Computed values

- hexagonal BaIn₅ (#191): r2SCAN formation energy from the elements -0.4 eV/atom
- orthorhombic Ba₃Ca₃Ag₄ (#38): r2SCAN formation energy from the elements -0.2 eV/atom
- tetragonal La₂NiPt₄As₃ (#115): r2SCAN formation energy from the elements -0.9 eV/atom
- SrAu2Al2 (I4/mmm): r2SCAN formation energy from the elements -0.7 eV/atom
- tetragonal Na₂LiTaS₄ (#111): r²SCAN+rVV10 formation energy from the elements -1.3 eV/atom
- orthorhombic Fe₂RuGe (#47): r2SCAN formation energy from the elements -0.1 eV/atom
- C17H16ClCuN3O2 (P21): r²SCAN+rVV10 formation energy from the elements -0.2 eV/atom
- orthorhombic Mg₂Rh₅Ge (#55): r2SCAN formation energy from the elements -0.4 eV/atom
- tetragonal ScPt₆Sb (#123): r2SCAN formation energy from the elements -0.7 eV/atom
- tetragonal FeGe (#139): r2SCAN formation energy from the elements 0.1 eV/atom
- cubic Ca₂AgZn₆ (#225): r2SCAN formation energy from the elements -0.2 eV/atom
- tetragonal Ta₂VMo (#123): r2SCAN formation energy from the elements -0.1 eV/atom
- rhombohedral CaY₂Mg₉ (#166): r2SCAN formation energy from the elements -0.1 eV/atom
- CsNdZnTe3 (Cmcm): r²SCAN+rVV10 formation energy from the elements -1.3 eV/atom
- orthorhombic CsTlPuO₄ (#74): r²SCAN+U formation energy from the elements -2.1 eV/atom
- orthorhombic (NH₄)₂Cd₃(SO₄)₃(OH)₂·2H₂O (#36): r²SCAN+rVV10 formation energy from the elements -1.2 eV/atom
- monoclinic HgFeCl₂ (#12): r²SCAN+U+rVV10 formation energy from the elements -0.9 eV/atom
- tetragonal Ca₂PtGe₂ (#127): r2SCAN formation energy from the elements -0.8 eV/atom
- orthorhombic Y₉C₄OI₈ (#59): r²SCAN+rVV10 formation energy from the elements -1.4 eV/atom
- cubic KIrCl₆ (#216): r²SCAN+rVV10 formation energy from the elements -1.0 eV/atom
- monoclinic C₁₄H₁₂S₆ (#15): r²SCAN+rVV10 formation energy from the elements 0.1 eV/atom
- monoclinic OsOCl₄ (#14): r²SCAN+rVV10 formation energy from the elements -0.7 eV/atom
- monoclinic (HCl)(HI) (#8): r²SCAN+rVV10 formation energy from the elements -0.3 eV/atom
- orthorhombic ScHf₃Pt₂ (#26): r2SCAN formation energy from the elements -0.9 eV/atom